tetragonal ordered Ge0.5Si0.5C in No. 115, (001)-plane biaxial strain: +2.4% by r2SCAN meta-GGA -> strain component in the direction normal to (001) -1.626 %
chalcopyrite magnesium silicon arsenide in No. 122, (001)-plane biaxial strain: -1.5% by HSE06 hybrid DFT -> strain component in the direction normal to (001) 2.060 %
tetragonal ordered BeZn0.5Hg0.5S2 in No. 111, (001)-plane biaxial strain: +1% by r2SCAN meta-GGA -> strain component in the direction normal to (001) -1.050 %
SrTiPt2Ga in I-4m2, -1.5% biaxial strain in the (001) plane by r2SCAN meta-GGA -> strain component in the direction normal to (001) 1.614 %
tetragonal Cs2MoOBr5 in No. 107, (001)-plane biaxial strain: +1.5% by HSE06 hybrid DFT -> strain component in the direction normal to (001) -1.487 %
tetragonal ordered AlAs0.5Sb0.5 in No. 122, (001)-plane biaxial strain: +1.2% by r2SCAN meta-GGA -> strain component in the direction normal to (001) -1.162 %
tetragonal Cd2GeSe4 in No. 121, (001)-plane biaxial strain: +1.6% by r2SCAN meta-GGA -> strain component in the direction normal to (001) -2.199 %
tetragonal CsRb2ReO4 in No. 82, (001)-plane biaxial strain: +1.6% by r2SCAN meta-GGA -> strain component in the direction normal to (001) -2.532 %